{"compound": "VSi2", "space_group": "P6222", "system": "C40 structure, in shear on (11-21) along [-12-1-3], other stresses relaxed", "method": "r²SCAN", "length of the most stretched V–Si bond at 17.5% shear strain [Å]": 2.892, "length of the most stretched V–Si bond at 21% shear strain [Å]": 3.013, "length of the most stretched V–Si bond at 22.8% shear strain [Å]": 3.080, "length of the most stretched V–Si bond at 24.5% shear strain [Å]": 3.171}